{"formula": "Lu2AuAlSe5", "sg": "P3m1", "xc": "DFT (LDA)", "near-Fermi-level density of states (DOS, window half-width ≈ 0.2 eV) [states/eV per atom]": 0.165}
{"formula": "orthorhombic BiBrIn2", "sg": "Imm2, #44", "case": "under biaxial strain of +2.25% in the (001) plane", "xc": "r²SCAN+D3(BJ)-ATM+SOC", "near-Fermi-level density of states (DOS, window half-width ≈ 0.2 eV) [states/eV per atom]": 0.326, "average v_F [10⁵ m/s]": 5.754}
{"formula": "cubic CoHfSi", "sg": "F-43m, #216", "xc": "DFT (LDA)", "near-Fermi-level density of states (DOS, window half-width ≈ 0.2 eV) [states/eV per atom]": 1.721, "average v_F [10⁵ m/s]": 1.646, "spin polarization near E_F [%]": -9.17, "maximum local spin moment [μ_B]": 0.204}
{"formula": "Se4Te2Ti3", "case": "freestanding sheet", "xc": "RPBE+SOC", "near-Fermi-level density of states (DOS, window half-width ≈ 0.2 eV) [states/eV per atom]": 0.394}
{"formula": "MnFe6Co", "sg": "P4/mmm", "case": "-1.5% biaxial strain in the (001) plane, other dimensions held", "xc": "DFT-PBE", "near-Fermi-level density of states (DOS, window half-width ≈ 0.2 eV) [states/eV per atom]": 0.852, "spin polarization near E_F [%]": 26.56, "maximum local spin moment [μ_B]": 2.289, "avg. in-plane stress (+ = tension) [GPa]": -6.884}
{"formula": "TaNbAsP", "sg": "Imm2", "xc": "DFT (r2SCAN)", "near-Fermi-level density of states (DOS, window half-width ≈ 0.2 eV) [states/eV per atom]": 0.152, "average v_F [10⁵ m/s]": 3.380}
{"formula": "fluorite-type CoSi2", "sg": "Fm-3m, #225", "case": "under biaxial strain of +1.5% in the (001) plane", "xc": "DFT-PBEsol", "near-Fermi-level density of states (DOS, window half-width ≈ 0.2 eV) [states/eV per atom]": 0.345, "average v_F [10⁵ m/s]": 7.368, "strain energy [meV per atom]": 3.812}
{"formula": "orthorhombic ordered W0.5Mo0.5N", "sg": "Pmm2, #25", "case": "uniaxial strain ∥ [100]: +1.5%", "xc": "DFT (r2SCAN)", "near-Fermi-level density of states (DOS, window half-width ≈ 0.2 eV) [states/eV per atom]": 0.518, "average v_F [10⁵ m/s]": 5.534, "strain energy [meV per atom]": 3.624, "tension-positive uniaxial stress [GPa]": 7.725}